Calculated properties

With r2SCAN, we obtain for HfVSi in P4/nmm a density of states within about 0.2 eV of the Fermi level of 0.418 states/eV per atom, a Drude plasma energy (mean over directions) of 3.827 eV, a Drude plasma energy (in the basal plane) of 4.255 eV, a Drude plasma energy (along c) of 2.779 eV, a resistivity times mean free path, ρλ (mean over directions) of 16.89 10⁻¹⁶ Ω m² and a resistivity times mean free path, ρλ (in the basal plane) of 13.66 10⁻¹⁶ Ω m².
Calculations on Mo₄Si₂CN in P3̄m1 (on the lattice of Ti4Si2CN) with PBEsol yield a density of states within about 0.2 eV of the Fermi level of 0.858 states/eV per atom.
Calculations on ZnRuNbHf in I4/mmm (+3.38% shear strain between [001] and [110]) with WC yield a density of states within about 0.2 eV of the Fermi level of 0.803 states/eV per atom.
Calculations on SnAgCa₂ in Fm3̄m with r2SCAN+SOC yield a density of states within about 0.2 eV of the Fermi level of 0.403 states/eV per atom and a mean Fermi velocity of 5.838 10⁵ m/s.
With HISS, we obtain for L12 Pt₃V a density of states within about 0.2 eV of the Fermi level of 0.349 states/eV per atom, a spin polarisation near the Fermi level of 47.03 % and a largest spin moment on one atom of 1.994 μB. Experimentally, Pt3V (phase not stated) has an ordered moment of 1 μB (for V, 1.7 K, atomically ordered).
With AM05, we obtain for BiMn₂ in P4/nmm (remark: not the ground state) a density of states within about 0.2 eV of the Fermi level of 1.131 states/eV per atom, a spin polarisation near the Fermi level of -19.74 % and a largest spin moment on one atom of 3.015 μB.
Calculations on GaIn₄AsSb₄ in R3m (at 6 GPa) with LDA yield a density of states within about 0.2 eV of the Fermi level of 0.039 states/eV per atom.
With r2SCAN, we obtain for chalcopyrite TlCuTe₂ (on the lattice of CuInTe2) a density of states within about 0.2 eV of the Fermi level of 0.062 states/eV per atom.
Calculations on BaNiSn2Ge in I4mm with PBEsol yield a density of states within about 0.2 eV of the Fermi level of 0.340 states/eV per atom, a shear modulus (Hill average) of 41.74 GPa, a Young's modulus (Hill average) of 104.3 GPa, an elastic constant C11 of 122.7 GPa, an elastic constant C12 of 41.06 GPa and an elastic constant C13 of 44.17 GPa.
With r2SCAN, we obtain for TiZr₂Mg in P4/mmm a density of states within about 0.2 eV of the Fermi level of 0.805 states/eV per atom and a mean Fermi velocity of 2.796 10⁵ m/s.
With TM, we obtain for AlLa₅ in Cmmm a density of states within about 0.2 eV of the Fermi level of 1.339 states/eV per atom.
Calculations on Lu3SnC in Pm-3m (on the lattice of Sc3SnC) with MS0 yield a density of states within about 0.2 eV of the Fermi level of 0.336 states/eV per atom.
Calculations on Nb4CN3 in P2/m with LDA yield a density of states within about 0.2 eV of the Fermi level of 0.342 states/eV per atom.
With AM05, we obtain for CoV₃Hf₂ in R3̄m (+1% uniaxial strain along [11-20]) a density of states within about 0.2 eV of the Fermi level of 0.829 states/eV per atom.
Calculations on SnAl₄Pt in P4/mmm with r2SCAN yield a density of states within about 0.2 eV of the Fermi level of 0.238 states/eV per atom, a Drude plasma energy (mean over directions) of 4.516 eV, a Drude plasma energy (in the basal plane) of 4.368 eV, a Drude plasma energy (along c) of 4.798 eV, a resistivity times mean free path, ρλ (mean over directions) of 20.63 10⁻¹⁶ Ω m² and a resistivity times mean free path, ρλ (in the basal plane) of 22.55 10⁻¹⁶ Ω m².
With vdW-DF-C09, we obtain for La2CuAu in Amm2 (on the lattice of La2PtAu) a density of states within about 0.2 eV of the Fermi level of 0.882 states/eV per atom and a mean Fermi velocity of 3.162 10⁵ m/s.